Calculated properties

When Ru on Hf's site in monoclinic HfO2 in P21/c (net spin 2 μB at charge 0 and 1 μB at charge -1) is calculated with DD-r2SCAN, the charge-state transition level (0/-) referenced to the VBM is 3.17 eV and the charge-state transition level (0/-) under the CBM is 3.41 eV.